First-principles data

the gas-phase ion-pair formation e⁻ + SiF2(SMe) → SiF2⁺ + SMe⁻ + e⁻ by ωB97M-V//ωB97X-D3(BJ) (remark: not checked against measurements) -> 0 K thermochemical limit for the reaction 10.45 eV
dissociative attachment (e + PO → P⁻ + O, gas phase) by B2GP-PLYP-D3(BJ)//ωB97X-D3(BJ) (remark: not checked against measurements) -> 0 K thermochemical limit for the reaction 5.38 eV
gas-phase ion-pair dissociation e⁻ + WO2S → WO2⁺ + S⁻ + e⁻ by ωB97M-V//ωB97X-D3(BJ) (remark: not checked against measurements) -> 0 K thermochemical limit for the reaction 11.01 eV
dissociative ionization of gaseous CHF2CH2 by electron impact to give CHF2 + CH2⁺ + 2 e⁻, parent molecule: 2,2-difluoroethyl radical by CCSD(T)//ωB97X-D3(BJ) (remark: not checked against measurements) -> 0 K thermochemical limit for the reaction 14.70 eV
gas-phase dissociative ionization e⁻ + GaMe(OMe) → GaMe⁺ + OCH3 + 2 e⁻ by PBE0-D3(BJ)//ωB97X-D3(BJ) (remark: not checked against measurements) -> 0 K thermochemical limit for the reaction 9.95 eV
the gas-phase dissociative electron attachment e⁻ + Ru(CO)2(PF3) → Ru(CO)2 + PF3⁻ by B2GP-PLYP-D3(BJ)//ωB97X-D3(BJ) (remark: not checked against measurements) -> 0 K thermochemical limit for the reaction 2.04 eV
appearance of H⁺ from gaseous MnH(CO)3 under electron impact (co-products: Mn(CO)3 + 2 e⁻) by ωB97M-V//ωB97X-D3(BJ) (remark: not checked against measurements; a ground state's spin is unsure) -> 0 K thermochemical limit for the reaction 16.04 eV
gas-phase dissociative ionization e⁻ + AlH2(NEtMe) → AlH(NEtMe)⁺ + H + 2 e⁻ by CCSD(T)//ωB97X-D3(BJ) (remark: not checked against measurements) -> 0 K thermochemical limit for the reaction 9.91 eV
gas-phase ion-pair formation e⁻ + BMe2F → BMe2⁺ + F⁻ + e⁻ by B2GP-PLYP-D3(BJ)//ωB97X-D3(BJ) (remark: not checked against measurements) -> 0 K thermochemical limit for the reaction 9.89 eV
dissociative electron capture by MoCl4(NH2) in the gas phase giving MoCl4 + NH2⁻ by CCSD(T)//ωB97X-D3(BJ) (remark: not checked against measurements; some of this molecule's thresholds have a large triples correction) -> 0 K thermochemical limit for the reaction 1.53 eV
gas-phase ion-pair formation e⁻ + FeCpCl(CO)2 → FeCl(CO)2⁺ + Cp⁻ + e⁻ by PBE0-D3(BJ)//ωB97X-D3(BJ) (remark: not checked against measurements) -> 0 K thermochemical limit for the reaction 8.61 eV
reaction POF3(g) + e⁻ → POF2⁻(g) + F(g) by ωB97M-V//ωB97X-D3(BJ) (remark: not checked against measurements) -> 0 K thermochemical limit for the reaction 2.69 eV
gas-phase dissociative ionization e⁻ + MoCl(OMe) → MoCl + OCH3⁺ (rearranged) + 2 e⁻ by PBE0-D3(BJ)//ωB97X-D3(BJ) (remark: not checked against measurements) -> 0 K thermochemical limit for the reaction 10.77 eV
reaction PtOBr2(g) + e⁻ → PtOBr⁻(g) + Br(g) by r²SCAN-D4//ωB97X-D3(BJ) (remark: not checked against measurements; a ground state's spin is unsure) -> 0 K thermochemical limit for the reaction -1.38 eV
gas-phase dissociative ionization e⁻ + FeMe → Fe⁺ + CH3 + 2 e⁻ by PBE0-D3(BJ)//ωB97X-D3(BJ) (remark: not checked against measurements; a ground state's spin is unsure) -> 0 K thermochemical limit for the reaction 9.59 eV
gas-phase dissociative electron attachment e⁻ + W(OMe)4 → W(OMe)3 + OCH3⁻ by PBE0-D3(BJ)//ωB97X-D3(BJ) (remark: not checked against measurements) -> 0 K thermochemical limit for the reaction 2.61 eV
the gas-phase dissociative ionization e⁻ + TiCp2Cl2 → TiCp2Cl + Cl⁺ + 2 e⁻ by B2GP-PLYP-D3(BJ)//ωB97X-D3(BJ) (remark: not checked against measurements) -> 0 K thermochemical limit for the reaction 16.42 eV
gas-phase dissociative electron attachment e⁻ + SiH2F(NsBu2) → SiHF(NsBu2) + H⁻ by PBE0-D3(BJ)//ωB97X-D3(BJ) (remark: not checked against measurements) -> 0 K thermochemical limit for the reaction 3.23 eV
appearance of O⁺ from gaseous ClO3F under electron impact (co-products: ClO2F + 2 e⁻) by r²SCAN-D4//ωB97X-D3(BJ) (remark: not checked against measurements) -> 0 K thermochemical limit for the reaction 16.01 eV
gas-phase dissociative electron attachment e⁻ + AsCl2(OtBu) → AsCl2⁻ + OtBu by B2GP-PLYP-D3(BJ)//ωB97X-D3(BJ) (remark: not checked against measurements; a ground state's spin is unsure) -> 0 K thermochemical limit for the reaction 1.51 eV
SnH(NH2)⁺ + H + 2e⁻ channel in electron ionization of gaseous SnH2(NH2) by PBE0-D3(BJ)//ωB97X-D3(BJ) (remark: not checked against measurements) -> 0 K thermochemical limit for the reaction 9.91 eV
gas-phase ion-pair dissociation e⁻ + TaOCl → TaCl⁺ + O⁻ + e⁻ by ωB97M-V//ωB97X-D3(BJ) (remark: not checked against measurements; a ground state's spin is unsure; spin-contaminated; lacks the spin-orbit correction) -> 0 K thermochemical limit for the reaction 13.81 eV
the gas-phase ion-pair formation e⁻ + SiH3(NH2) → SiH3⁺ + NH2⁻ + e⁻ by B2GP-PLYP-D3(BJ)//ωB97X-D3(BJ) (remark: not checked against measurements) -> 0 K thermochemical limit for the reaction 11.68 eV
gas-phase dissociative ionization e⁻ + Si(OH)(OEt) → Si(OEt) + OH⁺ + 2 e⁻ by B2GP-PLYP-D3(BJ)//ωB97X-D3(BJ) (remark: not checked against measurements) -> 0 K thermochemical limit for the reaction 18.20 eV
gas-phase dissociative ionization e⁻ + GaMe2Et → GaMe2 + C2H5⁺ + 2 e⁻ by CCSD(T)//ωB97X-D3(BJ) (remark: not checked against measurements) -> 0 K thermochemical limit for the reaction 11.17 eV
gas-phase dissociative ionization e⁻ + Nb(NMe2)3 → Nb(NMe2)2⁺ + NMe2 + 2 e⁻ by B2GP-PLYP-D3(BJ)//ωB97X-D3(BJ) (remark: not checked against measurements) -> 0 K thermochemical limit for the reaction 8.97 eV
process e⁻ + Sb(CF3) → Sb⁻ + CF3 (DEA, gas phase) by PBE0-D3(BJ)//ωB97X-D3(BJ) (remark: not checked against measurements) -> 0 K thermochemical limit for the reaction 0.94 eV
reaction Ru(CO)(NH3)(g) + e⁻ → Ru(CO)⁻(g) + NH3⁺(g) + e⁻ by CCSD(T)//ωB97X-D3(BJ) (remark: not checked against measurements; spin-contaminated) -> 0 K thermochemical limit for the reaction 10.07 eV
the gas-phase dissociative ionization e⁻ + CH3I → CH3 + I⁺ + 2 e⁻ by CCSD(T)//ωB97X-D3(BJ) -> 0 K thermochemical limit for the reaction 12.57 eV
gas-phase dissociative electron attachment e⁻ + SiMe2(OSiMe3) → SiMe2⁻ + OSiMe3 by CCSD(T)//ωB97X-D3(BJ) (remark: not checked against measurements) -> 0 K thermochemical limit for the reaction 4.16 eV
As(OH)2⁺ + O + 2e⁻ channel in electron ionization of gaseous AsO(OH)2 by r²SCAN-D4//ωB97X-D3(BJ) (remark: not checked against measurements) -> 0 K thermochemical limit for the reaction 11.36 eV
reaction TaO(OH)3(g) + e⁻ → Ta(OH)3⁻(g) + O(g) by ωB97M-V//ωB97X-D3(BJ) (remark: not checked against measurements) -> 0 K thermochemical limit for the reaction 8.02 eV